Calculated properties

## monoclinic ScCrF5 (P2_1/c)
r2SCAN+U results
Curie Weiss temperature: 12 K